DFT results

AM05 run on UPtGa (P-62m) (remark: doubtful: it includes the strain energy of another functional's geometry) finished: E_form = -0.5 eV per atom
mBEEF run on InGaWO6 (P-421m) (remark: doubtful: it includes the strain energy of another functional's geometry) finished: E_form = -2.0 eV per atom
r²SCAN+rVV10 run on MgPb4S2Se3 (R3m) finished: E_form = -0.8 eV per atom
PBEsol run on ErPdAsP (P4/nmm) finished: E_form = -1.0 eV per atom
HSE06 run on monoclinic TiV6Mn2 (C2/m) (remark: doubtful: it includes the strain energy of another functional's geometry) finished: E_form = 0.2 eV per atom
r2SCAN run on rhombohedral BaPd2Ga (R-3m) finished: E_form = -0.7 eV per atom
r²SCAN+rVV10 run on monoclinic Cu3Ag6Pd3Sn4 (Cm) (remark: doubtful: it includes the strain energy of another functional's geometry) finished: E_form = -0.1 eV per atom
r2SCAN run on cubic Cs3CrF6 (Fm-3m) finished: E_form = -3.1 eV per atom
HSE06 run on tetragonal Pd2Ge (I4/mmm) (remark: doubtful: it includes the strain energy of another functional's geometry) finished: E_form = -0.6 eV per atom
PBEsol run on ZrTi7Au2Ag2 (I4mm) finished: E_form = -0.2 eV per atom
PBEsol run on BaAlAsPO8 (P3m1) finished: E_form = -2.2 eV per atom
PET-OMat-S+D3(BJ) (machine-learned potential) run on tetragonal InAs (P4_2/mnm) finished: E_form = -0.1 eV per atom [experiment: InAs (F-43m): formation enthalpy -58.6 kJ/mol (298 K)]
HSE06 run on orthorhombic Ga5N2P3 (Imm2) finished: E_form = -0.3 eV per atom
PBEsol run on monoclinic Ba2In2Bi2P (C2/m) finished: E_form = -0.6 eV per atom
HSE06 run on tetragonal RuIn3 (P4_2/mnm) (remark: doubtful: it includes the strain energy of another functional's geometry) finished: E_form = -0.3 eV per atom
MACE-MPA-0 (machine-learned potential) run on orthorhombic Ca2Au2Cu (Immm) finished: E_form = -0.6 eV per atom
SevenNet-0 (machine-learned potential) run on monoclinic Li2TlAsSeS3 (Cm) (remark: doubtful: it relaxed to a cell whose proportions differ from the given one's by over 8%) finished: E_form = -0.6 eV per atom
PBEsol run on tetragonal Ba2IrAuGe (P4/nmm) finished: E_form = -0.5 eV per atom
PET-OMat-S+D3(BJ) (machine-learned potential) run on monoclinic InGaS2Se (Cm) finished: E_form = -0.6 eV per atom
PBEsol run on trigonal TlGeSbBr6 (P312) finished: E_form = -0.8 eV per atom
PBEsol run on Cd3Zn2S2Te3 (R3m) finished: E_form = -0.4 eV per atom
AM05 run on Ta3NbAs4Se4 (C2) (remark: doubtful: it includes the strain energy of another functional's geometry) finished: E_form = -0.6 eV per atom
LDA run on monoclinic Ag8SbAsP (C2) (remark: doubtful: it includes the strain energy of another functional's geometry) finished: E_form = 0.2 eV per atom
MACE-MPA-0 (machine-learned potential) run on orthorhombic Sc6Ru4Ir (Imm2) finished: E_form = -0.6 eV per atom